Task: estimate the r2SCAN result for TaSb (P2_13).
Answer: formation energy E_f of the most favorable swap defect between two different elements 2.05 eV

Task: estimate the r2SCAN result for Mn2Co3Al (Cmmm).
Answer: formation energy E_f of the most favorable swap defect between two different elements 0.15 eV

Q: What does r2SCAN give for hexagonal perovskite Ba5Nb4O15?
A: The formation energy E_f of the most favorable swap defect between two different elements is 4.36 eV.

Task: estimate the r2SCAN result for Nb4Ru (C2/m).
Answer: formation energy E_f of the most favorable swap defect between two different elements -0.33 eV

Q: What does r2SCAN give for PrCuSi (P63/mmc)?
A: The formation energy E_f of the most favorable swap defect between two different elements is 0.77 eV.

Task: estimate the r2SCAN result for Cu2MnTe2 (F-43m).
Answer: formation energy E_f of the most favorable swap defect between two different elements 0.30 eV

Task: estimate the r²SCAN+rVV10 result for BaCaHgTe3 (Cmcm).
Answer: formation energy E_f of the most favorable swap defect between two different elements 0.88 eV

Task: estimate the r2SCAN result for YZn3 (Pnma).
Answer: formation energy E_f of the most favorable swap defect between two different elements 2.02 eV

Task: estimate the r2SCAN result for ScNi4Au (F-43m).
Answer: formation energy E_f of the most favorable swap defect between two different elements 1.01 eV

Q: What does r2SCAN give for Ag2CdSiTe4 (I-42m)?
A: The formation energy E_f of the most favorable swap defect between two different elements is 0.12 eV.

Q: What does r2SCAN give for Mg3BN3 (P63/mmc)?
A: The formation energy E_f of the most favorable swap defect between two different elements is 2.60 eV.

Task: estimate the r2SCAN result for ScMgCo4B4 (Cmmm) (elements: metals).
Answer: formation energy E_f of the most favorable swap defect between two different elements -0.13 eV

Task: estimate the r²SCANh result for alpha-AgGaO2 (R-3m) (elements: metals).
Answer: formation energy E_f of the most favorable swap defect between two different elements 5.84 eV

Task: estimate the r2SCAN result for CaLaBi (I4/mmm) (elements: metals).
Answer: formation energy E_f of the most favorable swap defect between two different elements 0.70 eV

Task: estimate the r2SCAN result for Hf4Co7Ge6 (Im-3m).
Answer: formation energy E_f of the most favorable swap defect between two different elements 2.39 eV

Q: What does r2SCAN give for LaGa2 (P6/mmm) (remark: another defect is cheaper)?
A: The formation energy E_f of the most favorable swap defect between two different elements is 4.51 eV.